Computed values

compound	space group	case	method	remark	result	experiment
Mg₃RhCu₂	P-3m1	-	DFT-r2SCAN	-	unit-cell edge length a 4.387 angstrom; lattice constant c 5.397 angstrom; crystal density 5.593 g/cm³; mean NN distance 2.659 angstrom	-
NaIrS₂	R-3m	-	DFT-PBEsol	-	heat of formation -0.7 eV atom⁻¹	-
MgZrTeO₆	P312	+3% (11-20) biaxial strain	DFT-HSE06	-	cell volume per atom 13 Å³ per atom	-
NbCo	Pmma	-	DFT-HSE06	-	calculated electronic band gap 0.0 eV	-
HfZrS₃Te	Cm	+0.75% (100) biaxial strain	rVV10	-	cell volume per atom 26 Å³ per atom	-
Mg₃ZnO₄	P-6m2	+1% axial strain in the [11-20] direction	DFT-PBEsol	-	cell volume per atom 11 Å³ per atom	-
Ru	Pm-3n	-	WC	-	DOS near EF (about ±0.2 eV) 1.361 states/eV per atom	-
LuTaN₂O	Pmc2₁	lattice parameters set to LaTaN₂O values	DFT-PBEsol	-	lowest zone-center optical phonon frequency (negative if imaginary) 51.72 cm^-1	-
MoAgZn₂	P4/mmm	-	DFT-r2SCAN	-	DOS near EF (about ±0.2 eV) 0.305 states/eV per atom; average Fermi velocity 7.645 10⁵ m/s; orientationally averaged unscreened plasma frequency 5.950 eV; in-plane Drude plasma frequency 6.235 eV; Drude plasma frequency for light polarized along c 5.337 eV; orientation-averaged ρλ product 11.82 10⁻¹⁶ Ω m²	-
BeO	P42/mnm	at 5 GPa	DFT-r2SCAN	without LO-TO splitting	highest optical phonon frequency at Γ 1006 cm^-1	BeO (bromellite, P63mc) at ambient pressure: highest zone-centre phonon 1097 cm⁻¹ (Raman)
Al₄As₃Sb	R3m	-	DFT (LDA)	-	calculated direct gap Eg,dir 0.864 eV	-
Hg₄O₂TeS	Cm	-	SCAN	-	DOS near EF (about ±0.4 eV) 0.155 states/eV per atom	-
AuZn₂AlTe₄	I-42m	-	HISS	-	lowest zone-center optical phonon frequency (negative if imaginary) 40.19 cm^-1	-
Ba₂SH₂	P-3m1	-	r²SCAN+D3(BJ)	-	static dielectric constant κ 10	-
SrCuO6I	P312	+1.5% uniaxial strain along [1-100]	DFT-HSE06	-	lowest zone-center optical phonon frequency (negative if imaginary) 119.2 cm^-1	-
Pb₃Sn₂SeTe₄	I4mm	-	DFT-r2SCAN	-	unit-cell edge length a 4.532 angstrom; lattice constant c 32.28 angstrom; crystal density 7.255 g/cm³; mean NN distance 3.047 angstrom; shortest Sn–X distance (X in the first shell) 2.831 angstrom; largest Sn–ligand distance in the first coordination shell 3.426 angstrom	-